First-principles data

amorphous InGaZnO4 (cooled at 270 K/ps), H atom (neighbours Ga at 1.79 Å (which has 5 O), In at 1.97 Å (5 O); nearest O at 2.45 and 2.56 Å) at an O vacancy with one H 3.7 Å away (charge 0; as H on metal; the missing O was bonded to 2 In and 1 Ga; the metals nearest to the vacant site are In at 2.0 Å, Zn at 2.2 Å, Zn at 2.6 Å, Zn at 2.7 Å and Ga at 2.9 Å) by LAK on r2SCAN geometries (remark: a learned potential made the glass; it may ionize in a larger cell) → net s spin on the atom (in its PAW sphere) 0.007 electrons
amorphous In-Ga-Zn oxide (In:Ga:Zn = 2:3:1), O atom (neighbours Ga at 1.89 Å (which has 5 O), Zn at 1.99 Å (5 O), In at 2.07 Å (3 O); 2.92 Å from the defect) at an O vacancy holding one H (charge 0; as H on metal; the missing O was bonded to 1 In and 2 Ga; nearest metals Ga at 1.8 Å, Ga at 2.0 Å, In at 2.5 Å, In at 2.6 Å and Ga at 3.5 Å) by DFT (r2SCAN) (remark: a learned potential made the glass; it may ionize in a larger cell; this form is never the stable one in HSE06) → net s spin on the atom (in its PAW sphere) 0.007 electrons, net p spin on the atom (in its PAW sphere) 0.031 electrons